Simulation summary

formula; method; minimum atom–atom distance between film and substrate [Å]; interface dipole Δ [eV]
CrSb(10-11) [P6₃/mmc]/RbMnF₃(100) [Pm-3m]; r²SCAN+rVV10; 2.00; -0.28
CoAl(110) [Pm-3m]/YScO₃(001) [Pnma]; r²SCAN+rVV10; 1.82; 1.36
Im-3m Cr(110) on I-42d CdSiAs2(101); r²SCAN+rVV10; 2.43; 0.21
Li(110) [Im-3m]/MgAl₂Se₄(0001) [R-3m]; r²SCAN+rVV10; 2.59; 0.11
NiGe(001) [Pnma]/BN(0001) [P6₃/mmc]; r²SCAN+rVV10; 3.17; 0.66
YRh₂(100) [Fd-3m]/ZrO₂(001) [P4₂/nmc]; r²SCAN+rVV10; 2.19; -0.09
HfSi₂(010) [Cmcm]/GeTe(11-20) [R3m]; r²SCAN+rVV10; 2.43; -0.23
HfN(100) [Fm-3m]/SiO₂(110) [I-42d]; r²SCAN+rVV10; 2.00; -1.84